DFT results

Within r²SCAN+rVV10, Ba₆SrBi₃F₈ [P4mm] is found to have a net magnetization of 0.0 μB/atom.
K₇GeO₄(PO₄) [P2₁] (compare: mixture) was studied in PBEsol, where its GGA-PBEsol atomic volume equals 17.68 Å³/atom and its PBEsol formation energy equals -1.937 eV atom⁻¹.